{"formula": "bare Cu(111) surface", "case": "reaction [C4H10Si]H* + Ru(EtCp)2 → [C4H10Si]Ru(EtCp)* + EtCpH (Ru(EtCp)2 = bis(ethylcyclopentadienyl)ruthenium) at a full inhibitor layer of butylsilane (bound by SiH3(nBu) → SiC4H11* + ½ H2; 6.1 per nm²), less one molecule per cell,, 1.48 nm² supercell", "xc": "optB88-vdW//r2SCAN+rVV10", "remark": "not checked against measurements; from a constrained structure, not a true saddle; its electronic state is in doubt", "transition-state energy relative to the separated reactants [eV]": 5.10, "reaction barrier from the adsorbed state [eV]": 6.23}
{"formula": "bare (100) face of TiN", "case": "reaction Hf(MeCp)2Me2 → Hf(MeCp)Me2* + MeCp* (Hf(MeCp)2Me2 = dimethylbis(methylcyclopentadienyl)hafnium), 1.78 nm² supercell", "xc": "rev-vdW-DF2//r2SCAN+rVV10", "remark": "not checked against measurements", "reaction energy from the separated reactants to the adsorbed products [eV]": -0.60}
{"formula": "amorphous Al2O3 film surface with an areal OH density of 7.2/nm²", "case": "reaction O-H* + RuO4 → O-RuO3(OH)*, 1.11 nm² supercell", "xc": "HSE06-D3(BJ)//r2SCAN+rVV10", "remark": "r2SCAN+rVV10 missed its lab check on barriers; its electronic state is in doubt; one patch of a glass that a learned potential made; the slab has a lower form", "transition-state energy relative to the separated reactants [eV]": 0.92}
{"formula": "bare W(110)", "case": "dicarbonyl(methylcyclopentadienyl)(nitrosyl)molybdenum adsorbed on a full inhibitor layer of butanethiol (bound by BuSH → C4H9S* + ½ H2; 6.1 per nm²), less one molecule per cell,, 1.48 nm² cell", "xc": "r2SCAN+rVV10", "remark": "it binds more strongly between the inhibitors; the reference layer relaxed to a lower form", "smallest separation between an C atom of the molecule and an H atom of an inhibitor [Å]": 2.64, "Mo height of the precursor above the pristine layer's top heavy atom [Å]": 1.8, "total Bader charge of the adsorbed molecule [e]": -0.17}
{"formula": "amorphous HfO2 with 6.7 OH per nm²", "case": "tetrakis(dimethylamido)hafnium adsorbed on a full inhibitor layer of benzoic acid (bound by PhCOOH + OH* → C7H5O2* + H2O; 5.0 per nm²), less one molecule per cell,, 1.19 nm² cell", "xc": "optB88-vdW//r2SCAN+rVV10", "remark": "not checked against measurements; one patch of a glass that a learned potential made", "adsorption energy for molecular (undissociated) adsorption, negative if favorable [eV]": -0.99}
{"formula": "amorphous SiO2 film surface with an areal OH density of 4.1/nm²", "case": "reaction O-H* + HfCp(NMe2)3 → O-Hf(C5H5)(NMe2)2* + HNMe2 (HfCp(NMe2)3 = (cyclopentadienyl)tris(dimethylamido)hafnium) at a full inhibitor layer of CF3COOH (bound by CF3COOH + OH* → C2O2F3* + H2O; 3.4 per nm²), less one molecule per cell,, lateral cell area 1.45 nm², under 10 Pa of gas", "xc": "transition-state theory on ωB97M-V//r2SCAN+rVV10", "remark": "not checked against measurements; one patch of a glass that a learned potential made; the slab has a lower form; with estimated vibrations", "log10 of net reaction events per site per second at 150 °C, disregarding competing reactions": 4.1, "log10 of net reaction events per site per second at 250 °C, disregarding competing reactions": 3.8, "log10 of net reaction events per site per second at 350 °C, disregarding competing reactions": 2.9}
{"formula": "bare Ru(0001) surface", "case": "reaction Ru(tmm)(CO)3 → Ru(tmm)(CO)2* + CO* (Ru(tmm)(CO)3 = tricarbonyl(trimethylenemethane)ruthenium) at a full inhibitor layer of benzenethiol (bound by PhSH → C6H5S* + ½ H2; 1.9 per nm²), 1.57 nm² supercell", "xc": "optB88-vdW//r2SCAN+rVV10", "remark": "not checked against measurements; the inhibitors move aside, over an unknown barrier; the top may be a constrained point on the way into the layer", "transition-state energy relative to the separated reactants [eV]": 0.10, "inhibitor-induced shift in transition-state energy (inhibited minus uninhibited surface, each at its best site) [eV]": 3.25}
{"formula": "model Ru native oxide: disordered RuO2 overlayer on Ru(0001), 3.8 OH per nm²", "case": "reaction RuCpEt(CO)2 → RuC7H5O2* + C2H5* (RuCpEt(CO)2 = dicarbonyl(cyclopentadienyl)(ethyl)ruthenium), 1.57 nm² supercell", "xc": "optB88-vdW//r2SCAN+rVV10", "remark": "r2SCAN+rVV10 missed its lab check on barriers; its electronic state is in doubt; one patch of a glass that a learned potential made", "reaction barrier from the adsorbed state [eV]": 1.24, "transition-state energy relative to the separated reactants [eV]": 0.15}
{"formula": "amorphous Si3N4 with 4.3 NH2 and 4.3 NH per nm²", "case": "reaction N-H* + Si(NCO)4 → N-Si(NCO)3* + HNCO, 1.16 nm² cell", "xc": "r2SCAN+rVV10", "remark": "its edge-sharing tetrahedra may be unusually reactive; one patch of a glass that a learned potential made; the slab has a lower form", "interatomic distance across the newly formed Si–N bond in the relaxed product [Å]": 1.66}
{"formula": "bare Mo(110) surface", "case": "reaction Si(OH)(OtBu)3 → Si(OH)(OtBu)2* + OtBu* (Si(OH)(OtBu)3 = tris(tert-butoxy)(hydroxy)silane) at a full inhibitor layer of aniline (bound by aniline → C6H6N* + ½ H2; 2.6 per nm²), 1.54 nm² supercell", "xc": "optB88-vdW//r2SCAN+rVV10", "remark": "not checked against measurements; from a constrained structure, not a true saddle", "transition-state energy relative to the separated reactants [eV]": 3.82, "reaction barrier from the adsorbed state [eV]": 4.99, "inhibitor-induced shift in transition-state energy (inhibited minus uninhibited surface, each at its best site) [eV]": 5.34}